Computed values

[r2SCAN meta-GGA] tetragonal Cr₅B₃ (space group I4/mcm): u_rms,∥c(Cr, 298 K) = 0.052 angstrom, rms displacement of Cr perpendicular to c at 298 K = 0.051 angstrom, u_rms,∥c(B, 298 K) = 0.065 angstrom, rms displacement of B perpendicular to c at 298 K = 0.060 angstrom
[r2SCAN+U] orthorhombic CaMoO₃ (space group Pnma): √⟨u_a²⟩ of Ca at 298 K = 0.077 angstrom, rms displacement of Ca along the b axis at 298 K = 0.088 angstrom, u_rms,∥c(Ca, 298 K) = 0.082 angstrom, √⟨u_a²⟩ of Mo at 298 K = 0.051 angstrom, rms displacement of Mo along the b axis at 298 K = 0.055 angstrom, u_rms,∥c(Mo, 298 K) = 0.054 angstrom
[r2SCAN+rVV10] Cr3Te4 (space group C2/m): √⟨u_a²⟩ of Cr at 298 K = 0.094 angstrom, rms displacement of Cr along the b axis at 298 K = 0.095 angstrom, u_rms,∥c(Cr, 298 K) = 0.093 angstrom, √⟨u_a²⟩ of Te at 298 K = 0.096 angstrom, rms displacement of Te along the b axis at 298 K = 0.091 angstrom, u_rms,∥c(Te, 298 K) = 0.089 angstrom
[r2SCAN meta-GGA] Ba3Hf2TiO9 (space group P-3m1): u_rms,∥c(Ba, 298 K) = 0.076 angstrom, rms displacement of Ba perpendicular to c at 298 K = 0.075 angstrom, u_rms,∥c(Hf, 298 K) = 0.052 angstrom, rms displacement of Hf perpendicular to c at 298 K = 0.053 angstrom, u_rms,∥c(Ti, 298 K) = 0.064 angstrom, rms displacement of Ti perpendicular to c at 298 K = 0.063 angstrom
[r2SCAN+rVV10] monoclinic Cu(OH)F (space group P2₁/c): √⟨u_a²⟩ of Cu at 298 K = 0.100 angstrom, rms displacement of Cu along the b axis at 298 K = 0.090 angstrom, u_rms,∥c(Cu, 298 K) = 0.086 angstrom, √⟨u_a²⟩ of O at 298 K = 0.095 angstrom, rms displacement of O along the b axis at 298 K = 0.096 angstrom, u_rms,∥c(O, 298 K) = 0.094 angstrom
[r2SCAN meta-GGA] ABW-type CsAlSiO₄: √⟨u_a²⟩ of Cs at 298 K = 0.132 angstrom, rms displacement of Cs along the b axis at 298 K = 0.136 angstrom, u_rms,∥c(Cs, 298 K) = 0.138 angstrom, √⟨u_a²⟩ of Al at 298 K = 0.084 angstrom, rms displacement of Al along the b axis at 298 K = 0.082 angstrom, u_rms,∥c(Al, 298 K) = 0.077 angstrom
[r2SCAN meta-GGA] Na3Gd(BO3)2 (space group P21/c): √⟨u_a²⟩ of B at 298 K = 0.089 angstrom, rms displacement of B along the b axis at 298 K = 0.088 angstrom, u_rms,∥c(B, 298 K) = 0.084 angstrom, √⟨u_a²⟩ of O at 298 K = 0.117 angstrom, rms displacement of O along the b axis at 298 K = 0.105 angstrom, u_rms,∥c(O, 298 K) = 0.106 angstrom
[r2SCAN meta-GGA] orthorhombic CaZn₂Si₂O₇·H₂O (space group Aea2): √⟨u_a²⟩ of H at 298 K = 0.179 angstrom, rms displacement of H along the b axis at 298 K = 0.174 angstrom, u_rms,∥c(H, 298 K) = 0.150 angstrom, √⟨u_a²⟩ of Si at 298 K = 0.071 angstrom, rms displacement of Si along the b axis at 298 K = 0.075 angstrom, u_rms,∥c(Si, 298 K) = 0.070 angstrom
[r2SCAN meta-GGA] rhombohedral ZnAlAsSe (space group R3m): u_rms,∥c(Se, 298 K) = 0.086 angstrom, rms displacement of Se perpendicular to c at 298 K = 0.095 angstrom
[r2SCAN meta-GGA] Ca2MgN2 (space group P21/c): √⟨u_a²⟩ of N at 298 K = 0.090 angstrom, rms displacement of N along the b axis at 298 K = 0.081 angstrom, u_rms,∥c(N, 298 K) = 0.084 angstrom
[r2SCAN+rVV10] tetragonal Ba₂GeSb₄S₁₀ (space group P4₂/mbc): u_rms,∥c(S, 298 K) = 0.117 angstrom, rms displacement of S perpendicular to c at 298 K = 0.127 angstrom
[r2SCAN meta-GGA] Ca3Al2As4 (space group C2/c): √⟨u_a²⟩ of As at 298 K = 0.088 angstrom, rms displacement of As along the b axis at 298 K = 0.082 angstrom, u_rms,∥c(As, 298 K) = 0.103 angstrom